First-principles data

formula & symmetry & functional & remark & formation energy per atom [eV/atom] \\
\hline
MoSSe & P6$_3$mc & LDA & doubtful: it includes the strain energy of another functional's geometry & -0.9 \\
ScGaO$_3$ & C2/m & SevenNet-l3i5 (machine-learned potential) & - & -2.6 \\
Ti$_2$RhAl & P4/mmm & PBEsol & doubtful: it includes the strain energy of another functional's geometry & -0.5 \\
ZrCr$_3$N$_4$ & Cmmm & revPBE & doubtful: it includes the strain energy of another functional's geometry & -0.8 \\
MgAl & R-3m & WC & - & 0.0 \\
CdZn$_3$O$_4$ & P3m1 & LAK & doubtful: it includes the strain energy of another functional's geometry & -1.6 \\
Al4PBi2Sb & P3m1 & PBE & - & -0.1 \\
LiAgIn$_2$Se$_4$ & I-4 & PET-OMat-S (machine-learned potential) & - & -0.7 \\